| crystal | case | functional | d<sub>min</sub>(H_molecule–S_inhibitor) [Å] | Hf height of the precursor above the pristine layer's top heavy atom [Å] | Q<sub>Bader</sub>(adsorbate) [e] |
|---|---|---|---|---|---|
| clean W(110) | (cyclopentadienyl)tris(dimethylamido)hafnium adsorbed on a full inhibitor layer of benzenethiol (bound by PhSH → C6H5* + S* + ½ H2; 2.0 per nm²), 1.48 nm² cell | r2SCAN+rVV10 | 2.77 | 3.6 | -0.01 |